First-principles data

formula & symmetry & theory & mean atomic volume [Å^3/atom] \\
\hline
LiGeB6 & Cmce & r2SCAN & 9 \\